Computed values

HSE06 gives Hf at the Ga position (HfGa) in zinc-blende GaAs in F-43m, No. 216 (in its lowest form at each charge) (remark: a charge isn't stable at this strain) a transition level above the valence band top at a hydrostatic volume change of +1.5% (+1/0) of 1.290 eV, a transition level above the valence band top at +2% biaxial strain in the (001) plane in the most favourable orientation (+1/0) of 1.096 eV and a transition level above the valence band top at +1% strain under uniaxial stress along [110] in the most favourable orientation (+1/0) of 1.242 eV. HISS predicts that C at the O position (CO) in rutile SnO2 (net spin 0 μB at charge +4 and 1 μB at charge +3, in a metastable form at charge +3) (remark: it has rearranged away from the named sites; one charge is never the lowest (negative U); the same atoms are lower as another defect; an unsure charge correction; such values missed their lab check) has a relaxation energy (charge +4, from the geometry of charge +3) of 1.23 eV, a Huang Rhys factor (charge +4, from the geometry of charge +3) of 39, an effective phonon energy (charge +4, along the +4/+3 configuration coordinate) of 27 meV, an effective phonon energy (charge +3, along the +4/+3 configuration coordinate) of 26 meV and an emission width at 0 K (hole capture at charge +3) of 0.52 eV. optB88-vdW//rev-vdW-DF2 predicts that N2O* → N2* + O*, Rh(111), 2.5 Me-amd nm⁻² precoverage (1.57 nm² cell, Me-amd: N,N'-dimethylacetamidinate) (remark: the same calculation in rev-vdW-DF2 missed its lab check on clean surfaces' barriers; the clean surface's cell may differ in width) has an energy of the transition state less that on the clean surface, both relative to the gas of -0.49 eV. r2SCAN gives Sc at the Si position next to an O interstitial defect (Sc_Si–O_i) in 4H-SiC in P63mc, No. 186 (4H polytype, charge 0, Cs symmetry, local vibrational mode: the 2nd highest of 2, mostly of atoms other than the defect's O) (remark: may lie within the host's longitudinal optical band) a harmonic wavenumber of 987 cm-1. ωB97X-D3(BJ) predicts that the reactant complex of the gas-phase ligand exchange TaH2(CH3)Cl2 + BH3 → TaH3Cl2 + BH2CH3 (singlet) has a H-B Mayer bond order (additional bond between the two reactants) of 0.62 and a total Hirshfeld charge on the first reactant's atoms of 0.11 e. HISS predicts that S at a substitutional site next to a lattice vacancy (SGe–VGe) in diamond-cubic Ge (net spin 0 μB at charge 0 and 1 μB at charge -1) (remark: the spin is unsure; such values missed their lab check) has a relaxation energy (charge 0, from the geometry of charge -1) of 0.10 eV, a Huang Rhys factor (charge 0, from the geometry of charge -1) of 9.8, an effective phonon energy (charge 0, along the 0/-1 configuration coordinate) of 10 meV, a relaxation energy (charge -1, from the geometry of charge 0) of 0.13 eV, a Huang Rhys factor (charge -1, from the geometry of charge 0) of 12 and an effective phonon energy (charge -1, along the 0/-1 configuration coordinate) of 11 meV. HSE06-D3(BJ) on r²SCAN+rVV10 geometries predicts that a bilayer of H-WSeTe (Se-W-Te from the bottom) midway between AbA BcB and AbA CaC stacking (sites lettered from the bottom, anions in capitals) (remark: not checked against measurements; sensitive to the layer spacing, which this method didn't relax) has an energy relative to AbA BcB stacking of 41.67 meV per unit cell. LAK ΔSCF on r²SCAN geometries gives an In atom (neighbours O at 2.11, 2.16, 2.18, 2.18 and 2.37 Å; H at 1.83 Å; nearest metal Zn at 3.09 Å; 1.83 Å from the defect) at interstitial H (charge -1; as H on metal; nearest metals In at 1.8 Å, Ga at 2.2 Å, Zn at 2.6 Å, Zn at 2.7 Å and Ga at 2.9 Å) in amorphous oxide with a metal composition of In:Ga:Zn = 5:1:6 (remark: not checked against measurements; a learned potential made the glass; usually not the lowest form at this charge; without the cell's charged background, about 0.2 eV higher per unit of positive charge) a core-level In 3d binding-energy shift (relative to its element's mean in the defect-free film) of -0.16 eV. B3LYP-D4/C-PCM predicts that the AlCl2(H2O)-PH2 AlP cluster at the second transition state of aqueous H2O2 oxidation of its Al-P bond (3 further explicit waters, etchant at 1 mol/L, multistep oxidation; at this point: Al-O forms) has a Al-P distance (bond to the leaving group) of 2.597 Å, a magnitude of the imaginary frequency of 81 cm-1, a Al-O distance (forming bond) of 2.939 Å and an angle between the forming bond and the bond to the leaving group of 81 degrees. RPBE//rev-vdW-DF2 gives the reaction Ni(Me-amd)2(g) + 2 SiH2I2(g) → NiSi(s) + 2 CH3NC(CH3)NCH2(g) + SiI4(g) + 3 H2(g) (Me-amd: N,N'-dimethylacetamidinate) (remark: this method missed its lab check, putting depositions too far uphill) an electronic reaction energy of 0.67 eV, a reaction free energy with each gas at 1 bar (200 °C) of -1.40 eV, a reaction free energy with each gas at 1 bar (300 °C) of -1.75 eV and a reaction free energy with each gas at 1 bar (400 °C) of -2.11 eV. r²SCAN+rVV10 gives the ligand transfer F* + Hhfac → hfac* + HF, which hands hfac to a top Zr atom (originally bonded to 6 F) on amorphous ZrF4 (1.39 nm² cell) (remark: not checked against measurements; one site of one small amorphous model; other bonds change too) a reaction energy (from the separated reactants to the separated products) of -0.01 eV and a desorption energy of the gaseous product of 0.72 eV. LAK on r²SCAN geometries gives an O atom (bonded to 1 In and 2 Ga at 1.86 to 2.08 Å) in amorphous oxide with a metal composition of In:Ga:Zn = 3:1:1 (defect-free, quenched sample 8) (remark: such values missed their lab check; a learned potential made the glass) a quadrupole coupling C_Q of ¹⁷O of 5.69 MHz.